Simulation summary

At the r2SCAN+rVV10 level, Th4AsSe2S (space group No. 10) shows a formation energy per atom of -1.80 eV/atom.
At the r2SCAN+rVV10 shifted to the HSE06 gap level, C4H10N12O2 (space group Cc) shows a long-wavelength refractive index of 1.74, a high-frequency dielectric constant of 3.04, a 589 nm refractive index of 1.79, a zero-frequency electronic birefringence Δn(0) of 0.220, a 589 nm birefringence of 0.241 and an Abbe number of 22.
According to r2SCAN+rVV10, AmI3 (space group Cmcm) has an abs(m_spin) on Am (SOC) of 5.98 μ_B and a net spin moment with SOC of 5.93 μB per formula unit.
At the r2SCAN+rVV10 level, BiSc3Sb2 (space group No. 71) shows an average atomic basin volume of scandium from Bader analysis of 12.4 Å^3, an average atomic basin volume of bismuth from Bader analysis of 39.5 Å^3 and an average atomic basin volume of antimony from Bader analysis of 38.8 Å^3.
According to r2SCAN meta-GGA, Ir3Ni3Mn2 (space group No. 47) has a volume-specific absorption cross-section σ_abs/V of a small sphere in H₂O (400–700 nm) of 8.9 μm²/μm³ and a volume-specific absorption cross-section σ_abs/V of a small sphere in H₂O (700–1350 nm) of 3.3 μm²/μm³.
At the r2SCAN+rVV10 level, InZnTlSe3 (space group No. 11) shows a Zn–Se nearest-neighbor distance of 2.45 Å, an In–Se nearest-neighbor distance of 2.70 Å and a Tl–Se nearest-neighbor distance of 3.24 Å.
According to r2SCAN meta-GGA, CaHfRuO6 (space group P-31c) has a Vzz at the Ca nucleus of -0.31 ×10²¹ V/m², a ηQ(Ca) of 0.00, a Ca quadrupolar coupling constant CQ (absolute value) of 0.310 MHz, a highest zero-field quadrupole resonance frequency of the Ca nuclei of 0.066 MHz, a Vzz at the Hf nucleus of 12.4 ×10²¹ V/m² and a ηQ(Hf) of 0.00.
At the r2SCAN+rVV10 level, Pt2Te3S (space group No. 12) shows a second-order elastic constant C11 of 38.2 GPa, a second-order elastic constant C12 of 26.3 GPa, a second-order elastic constant C13 of 32.9 GPa, a second-order elastic constant C22 of 121 GPa, a second-order elastic constant C23 of 29.6 GPa and a second-order elastic constant C33 of 51.5 GPa.
According to r2SCAN meta-GGA, Y2RhPt3Si4 (space group P-4m2) has an Y 4d partial density of states at the Fermi level per eV per Y atom of 0.65, a Rh 4d partial density of states at the Fermi level per eV per Rh atom of 0.64, a Pt 5d partial density of states at the Fermi level per eV per Pt atom of 0.23 and a Si 3p partial density of states at the Fermi level per eV per Si atom of 0.30.
At the HSE06 hybrid DFT level, Sr(OH)I·4H2O (space group No. 2) shows a calculated band gap of 4.61 eV.
At the r2SCAN+U level, Pd3NiO6 (space group No. 65) shows a Pugh ratio (K/G) of 3.15, a longitudinal elastic wave velocity (vl) of 6.34 km s⁻¹, a vt of 3.00 km s⁻¹, an average acoustic velocity of 3.37 km s⁻¹, a Debye temperature (ΘD) of 452 K and a κ_min of 1.4 W/m·K.
According to r2SCAN shifted to the HSE06 gap, AlGaP2 (space group No. 122) has a calculated absorption onset relative to the band gap of 1.09 eV, a direct absorption onset at α = 10 μm⁻¹ of 3.75 eV, an absorption coefficient at 589 nm from direct transitions of 0.00 per μm and a η_max of an ideal 0.5 μm thick solar cell (direct transitions only) of 1.3 %.
At the r2SCAN meta-GGA level, CePdAl (space group P-62m) shows an average atomic basin volume of cerium from Bader analysis of 21.1 Å^3, an average atomic basin volume of palladium from Bader analysis of 26.9 Å^3 and an average atomic basin volume of aluminum from Bader analysis of 15.2 Å^3.
According to r2SCAN meta-GGA, InZnAg2 (space group No. 123) has an average atomic basin volume of silver from Bader analysis of 18.8 Å^3, an average atomic basin volume of zinc from Bader analysis of 13.4 Å^3 and an average atomic basin volume of indium from Bader analysis of 20.3 Å^3.
According to r2SCAN meta-GGA, Ta3Ba7O15 (space group No. 1) has a second-order elastic constant C44 of 28.2 GPa, a second-order elastic constant C55 of 29.0 GPa, a second-order elastic constant C66 of 19.9 GPa, a second-order elastic constant C14 of 1.9 GPa, a second-order elastic constant C15 of -5.0 GPa and a second-order elastic constant C16 of -1.1 GPa.
At the r2SCAN meta-GGA level, MgSnSiO5 (space group C2/c) shows a calculated direct band gap with SOC of 3.74 eV.